Calculated properties

alpha-cristobalite SiO2 (space group P41212), neutral Si vacancy, 24-atom cell, O-rich
functional: PW91
remark: doubtful: it includes the strain energy of another functional's geometry
formation energy: 6.86 eV

GeSn3Si2N8 (space group C2), neutral Si-on-Sn antisite (site 2 of 2), 28-atom cell, from the pure elements
functional: SevenNet-0+D3(BJ) (machine-learned potential)
formation energy: -3.12 eV

tetragonal ZrHfN$_2$ (space group I4$_1$/amd, no. 141), neutral Zr vacancy, 32-site supercell, all Δμ = 0 relative to the elemental phases
functional: PET-OMAD-S (machine-learned potential)
formation energy: 3.05 eV

monoclinic Al$_2$Ga$_3$P$_5$ (space group Cm, no. 8), neutral Ga vacancy (site 1 of 3), 30-site supercell, all Δμ = 0 relative to the elemental phases
functional: DFT-PBE
formation energy: 4.33 eV